Calculated properties

| Compound | Symmetry | Case | measured | Method | Remark | Result |
|---|---|---|---|---|---|---|
| Al$_3$CdNi$_{12}$ | P4/mmm, no. 123 | - | - | LDA | - | density of states within about 0.4 eV of the Fermi level 1.034 states/eV per atom; spin polarisation near the Fermi level -21.92 %; largest spin moment on one atom 0.232 μB |
| elemental iron (Fe) | I4/mmm, no. 139 | uniaxial strain ε = -1.6% along [100] | unstrained Fe (γ (fcc), Fm-3m): ordered moment = 0.7 μB (for Fe, approximate, metastable γ-Fe at low temperature) | LDA | - | density of states within about 0.4 eV of the Fermi level 1.253 states/eV per atom; largest spin moment on one atom 1.419 μB; energy relative to the unstrained cell 4.120 meV/atom; uniaxial stress, positive in tension -9.853 GPa |
| Fe$_3$La$_2$Ru$_3$Si$_4$ | P2/m, no. 10 | uniaxial strain ε = -0.5% along [010] | - | r²SCAN | - | density of states within about 0.4 eV of the Fermi level 0.573 states/eV per atom; spin polarisation near the Fermi level -36.26 %; largest spin moment on one atom 2.031 μB |
| CoIr$_2$Ni$_5$Si$_8$ | Pm, no. 6 | +3% equibiaxial strain in (001) | - | r²SCAN | - | density of states within about 0.4 eV of the Fermi level 0.308 states/eV per atom |
| Ir$_3$O$_8$Ti | P2/m, no. 10 | uniaxial strain ε = +3% along [001] | - | LDA | - | density of states within about 0.4 eV of the Fermi level 0.399 states/eV per atom; energy relative to the unstrained cell 2.760 meV/atom; uniaxial stress, positive in tension 3.057 GPa |
| Cu3Si4O12 | Im-3 | - | - | PBEsol | - | density of states within about 0.4 eV of the Fermi level 0.342 states/eV per atom; spin polarisation near the Fermi level 31.87 %; largest spin moment on one atom 0.187 μB |
| InBNAs | P3m1 | on the lattice of GaBNAs | - | LDA | - | density of states within about 0.4 eV of the Fermi level 0.272 states/eV per atom |
| spinel LiO$_4$Ti$_2$ | - | +3% equibiaxial strain in (001) | - | GFN1-xTB (tight binding) | - | density of states within about 0.4 eV of the Fermi level 0.516 states/eV per atom; energy relative to the unstrained cell 6.215 meV/atom; mean in-plane stress, positive in tension 3.679 GPa |
| CoGeNi$_7$Si$_3$ | Pm, no. 6 | - | - | PBEsol | - | density of states within about 0.4 eV of the Fermi level 0.439 states/eV per atom |
| μ-Nb6Co7 | R-3m | +3% biaxial strain in the (0001) plane | - | LDA | - | density of states within about 0.4 eV of the Fermi level 1.257 states/eV per atom; spin polarisation near the Fermi level -5.53 %; largest spin moment on one atom 0.905 μB |
| CuFe$_2$O$_6$Sr$_3$ | P4/mmm, no. 123 | uniaxial strain ε = +2.25% along [100] | - | PBEsol | - | density of states within about 0.4 eV of the Fermi level 0.429 states/eV per atom; spin polarisation near the Fermi level -66.62 %; largest spin moment on one atom 3.085 μB |
| Si6Ge5Sn | P3m1 | +2% uniaxial strain along [0001], other dimensions held | - | PBEsol | - | density of states within about 0.4 eV of the Fermi level 0.088 states/eV per atom; energy relative to the unstrained cell 4.265 meV/atom; uniaxial stress, positive in tension 3.006 GPa |
| Cu$_2$SeTe | P3m1, no. 156 | - | - | r²SCAN | - | density of states within about 0.4 eV of the Fermi level 0.341 states/eV per atom |
| AgH$_3$NbO | P$\bar{1}$, no. 2 | - | - | PBEsol | - | density of states within about 0.4 eV of the Fermi level 0.280 states/eV per atom |
| Ga$_2$NbNi$_9$ | P4/mmm, no. 123 | +2% equibiaxial strain in (001) | - | PW91 | doubtful: the average over energy may be far from the value at the Fermi level itself, and can even change the other way | density of states within about 0.4 eV of the Fermi level 0.557 states/eV per atom |
| Al$_3$B$_5$N$_8$ | P3m1, no. 156 | P = 2 GPa | - | LDA | - | density of states within about 0.4 eV of the Fermi level 0.177 states/eV per atom |
| NSn$_6$ | P$\bar{3}$1c, no. 163 | - | - | PBEsol | doubtful | density of states within about 0.4 eV of the Fermi level 0.534 states/eV per atom |
| Mg$_2$Pt | P6$_2$22, no. 180 | - | - | PW91 | - | density of states within about 0.4 eV of the Fermi level 0.339 states/eV per atom |
| Hf1 Nb1 O8 Zr2 | P$\bar{4}$m2 | +3% axial strain in the [100] direction | - | RPBE | doubtful | density of states within about 0.4 eV of the Fermi level 0.254 states/eV per atom |
| MoTi4V2N7 | R3m | - | - | r²SCAN | - | density of states within about 0.4 eV of the Fermi level 0.522 states/eV per atom |
| C$_6$Hf$_3$NbTi$_2$ | C2/m, no. 12 | - | - | PBE | - | density of states within about 0.4 eV of the Fermi level 0.203 states/eV per atom |
| S$_5$Sn$_4$Te$_3$ | Cm, no. 8 | +3% equibiaxial strain in (100) | - | LDA | - | density of states within about 0.4 eV of the Fermi level 0.265 states/eV per atom |
| FePd$_2$Pt | Fmmm, no. 69 | (001)-layered antiferromagnetic order | - | r²SCAN | - | density of states within about 0.4 eV of the Fermi level 0.800 states/eV per atom; largest spin moment on one atom 3.487 μB |
| NaFe4Sb12 | Im-3 | +4.5% biaxial strain in the (001) plane | unstrained NaFe4Sb12 (filled skutterudite, Im-3): ordered moment = 0.6 μB (powder, for Fe, 2 K, neutron diffraction) | PBE | - | density of states within about 0.4 eV of the Fermi level 0.684 states/eV per atom; spin polarisation near the Fermi level -63.27 %; largest spin moment on one atom 0.919 μB; energy relative to the unstrained cell 47.40 meV/atom; mean in-plane stress, positive in tension 6.656 GPa |